According to r2SCAN, Fe9 W2 Zr1 (R-3m) has a magnetization M of 1.7 μ_B/atom.
At the r2SCAN level, KRhO2 (P63/mmc) shows a m*_DOS (electrons) of 4.8 mₑ, an effective density of states in the conduction band at 300 K of 2.7e+20 cm^-3, a spacing of the two lowest CBs of 0.07 eV, an effective mass of a hole (m*_h) of 5.4 mₑ, an effective hole mass for density of states calculations of 11 mₑ and a 300 K effective density of valence-band states N_V of 9.4e+20 cm^-3.
According to r2SCAN+rVV10, BiSiTe3 (P-31m) has a zz component of the Te electric-field-gradient tensor in its principal axis system of 31.2 ×10²¹ V/m² and an EFG asymmetry parameter η at the Te site of 0.25.
According to r2SCAN, Sc3ZrRu4 (R-3m) has a real permittivity ε′ at 633 nm of 7.9 and an imaginary part of the dielectric function at 633 nm of 14.